Calculated properties

α-Al2O3, In at the Al position, M_tot = 1 μ_B at q = +1, M_tot = 0 μ_B at q = 0 by HISS -> mass-weighted displacement ΔQ between the charge states (+1/0) 1.77 amu^½ Å, largest displacement of an atom between the charge states (+1/0) 0.15 Å
4H-SiC (P6_3mc, hexagonal), Cl-vacancy pair (Cl_C–V_Si), at the h site of C and the k site of Si, spin moment 1 μB in charge state 0 and 0 μB in charge state -1 by HISS -> mass-weighted displacement ΔQ between the charge states (0/-1) 0.84 amu^½ Å, largest displacement of an atom between the charge states (0/-1) 0.08 Å
alpha-quartz SiO2 (P3221), Zr on Si's site next to interstitial Li, net spin 1 μB at charge 0 and 0 μB at charge -1 by DD-r2SCAN -> mass-weighted displacement ΔQ between the charge states (0/-1) 10.92 amu^½ Å, largest displacement of an atom between the charge states (0/-1) 1.63 Å